DFT results

Calculations on a 2D sheet of ZrSn₃Se₈ in P2/m (2 layers) with HSE06+D3 yield an electron affinity of 5.72 eV.

With LDA, we obtain for a (110) slab of CsSnS₃ (about 7 Å thick) an electron affinity of 3.40 eV.

Calculations on the (11-20) surface of MgHfAs2 in R3m (3.8 Å film) with HSE06 yield an electron affinity of 4.24 eV.

Calculations on a neutral S vacancy (next to 2 Al and 1 Ga) in a sheet of GaAlS3 (20-atom cell) with LDA (remark: doubtful) yield an electron affinity of 4.27 eV.

With PBEsol, we obtain for the (110) surface plane of MgC₂ in P4₂/mnm (13.9 Å film) an electron affinity of 4.22 eV.

Calculations on an In-for-Zn substitution (InZn) in a sheet of SnZnS₂ (1 in 8) with r²SCAN+D3(BJ)-ATM (remark: doubtful) yield an electron affinity of 4.63 eV.

With LDA, we obtain for the (010) surface plane of Mg₆S₅Se in C2/m (11.1 Å film) an electron affinity of 3.89 eV.

Calculations on the (100) surface plane of YSc₄AlN₆ in C2/m (9.5 Å film) with r²SCAN+D3(BJ) yield an electron affinity of 2.50 eV.

With mTASK, we obtain for the (112̄0) surface plane of ordered AlP₀.₆As₀.₂Sb₀.₂ in R3m (8.0 Å film) an electron affinity of 3.63 eV.

Calculations on the (100) surface of LaO2 in Immm (11.1 Å film) with r²SCAN yield an electron affinity of 1.92 eV.

Calculations on the (001) surface of MgY2F8 in C2/m (12.9 Å film) with HISS yield an electron affinity of 0.90 eV.

Calculations on a (100) film of CsAgBr2 (about 10 Å thick, with Au for the outermost Ag) with vdW-DF3-opt1 yield an electron affinity of 3.50 eV.